DFT results

According to r²SCAN+rVV10//rev-vdW-DF2, the reaction Ru(CH2CHCH2)2(cod)* + O* → Ru(CH2CHCH2)(cod)* + CH2CHCH2O* on Ru(0001) (cod: 1,5-cyclooctadiene) (remark: the same calculation in rev-vdW-DF2 missed its lab check; only an estimate, as no saddle converged) has an activation barrier with respect to the separately adsorbed reactants of 1.44 eV. According to r²SCAN+rVV10//rev-vdW-DF2, the surface reaction between Zn(C$_{2}$H$_{5}$)$_{2}$F* and WF$_{5}$* giving W(C$_{2}$H$_{5}$)F$_{5}$* and Zn(C$_{2}$H$_{5}$)F* on tungsten (110) (remark: the same calculation in rev-vdW-DF2 missed its lab check; an adsorbate has partly split; a reactant or product has no intact minimum; further bonds break past the saddle) has an activation barrier with respect to the separately adsorbed reactants of 1.20 eV. According to r²SCAN+rVV10//rev-vdW-DF2, CH$_{3}$OH* + F* → CH$_{3}$O* + HF* on Mo(110) predosed to 7.1 F per nm² (1.12 nm² cell) (remark: the same calculation in rev-vdW-DF2 missed its lab check on clean surfaces' barriers; the layer rearranges into a higher form than its reference, and a lower one may exist) has an activation barrier with respect to the separately adsorbed reactants of 0.59 eV and a change in apparent activation energy relative to the clean surface, both measured from the gas phase of 0.15 eV. At the RPBE//rev-vdW-DF2 level, the reaction TiI4* + SiI3* → TiI3* + SiI4* on Si-terminated C49-TiSi2(021) (axes a < c < b) (remark: the surface itself rearranges; an adsorbate has partly split; close to its periodic image, so may depend on the cell's size; further bonds break past the saddle) shows an activation barrier with respect to the separately adsorbed reactants of 0.71 eV. According to rev-vdW-DF2, Rh(CH$_{2}$CHCH$_{2}$)(CO)$_{2}$* + O* → Rh(CH$_{2}$CHCH$_{2}$)(CO)* + CO$_{2}$* on Rh(111) (remark: this method missed its lab check; the path may rise further; only an estimate, as no saddle converged) has an activation barrier with respect to the separately adsorbed reactants of 1.68 eV. According to optB88-vdW//rev-vdW-DF2, the surface step Ti(CH$_{3}$)Br$_{3}$* + H* → TiBr$_{3}$* + CH$_{4}$* on γ-TiAl(110) terminated by Al (remark: the same calculation in rev-vdW-DF2 missed its lab check; a much lower path may exist) has an activation barrier with respect to the separately adsorbed reactants of 1.46 eV. According to optB88-vdW//rev-vdW-DF2, PtCl₂(CO)₂(ad) + SiCl₃(ad) → PtCl(CO)₂(ad) + SiCl₄(ad) on PtSi(011) (Si termination, b < a < c) (remark: the same calculation in rev-vdW-DF2 missed its lab check; a pose with a barely broken bond is lower; further bonds break past the saddle) has an activation barrier with respect to the separately adsorbed reactants of 0.51 eV. At the rev-vdW-DF2 level, the reaction Ir(Me-amd)(CO)2* + O* → Ir(Me-amd)(CO)* + CO2* on Ir(111) (Me-amd: N,N'-dimethylacetamidinate) (remark: this method missed its lab check) shows an activation barrier with respect to the separately adsorbed reactants of 1.47 eV. According to rev-vdW-DF2, the reaction CH2CH* + O* → C2H2* + OH* on Co(0001) (remark: this method missed its lab check) has an activation barrier with respect to the separately adsorbed reactants of 0.89 eV. At the RPBE//rev-vdW-DF2 level, the elementary step NbI$_{5}$* + SiCl$_{3}$* → NbI$_{4}$* + SiCl$_{3}$I* on Si-terminated NbSi$_{2}$(10$\bar{1}$2) (remark: further bonds break past the saddle) shows an activation barrier with respect to the separately adsorbed reactants of 0.74 eV. At the optB88-vdW//rev-vdW-DF2 level, the surface step Al(C$_{2}$H$_{5}$)$_{3}$F* + RhF$_{5}$* → Al(C$_{2}$H$_{5}$)$_{2}$F* + Rh(C$_{2}$H$_{5}$)F$_{5}$* on the Al/Rh-terminated (110) face of RhAl (remark: the same calculation in rev-vdW-DF2 missed its lab check; a bond is so stretched that an adsorbate may be little more than its pieces; the barrier may be far too high, as the path may not begin at the reactant's lowest pose; the path may not begin at the reactant's pose; only an estimate, as no saddle converged; a reactant or product has no intact minimum) shows an activation barrier with respect to the separately adsorbed reactants of 1.81 eV. According to RPBE//rev-vdW-DF2, adsorbed WF$_{6}$ + adsorbed Si → adsorbed WF$_{5}$ + adsorbed SiF on Si-terminated tetragonal WSi$_{2}$(112) (remark: DFT didn't follow the whole path) has an activation barrier with respect to the separately adsorbed reactants of 0.99 eV.